| compound | functional | fluorine-silicon distance in the activated complex (bond being broken) [angstrom] | ν_imag of the transition state (magnitude, slab frozen) [cm^-1] | q_Bader(ads) at the TS [e] | zero-point energy correction to the forward activation energy [eV] |
|---|---|---|---|---|---|
| F loss from SiFI* to give SiI* and F* on the Si-terminated (210) facet of HfSi (axis convention b < c < a) | rev-vdW-DF2 | 2.32 | 162 | -0.88 | -0.03 |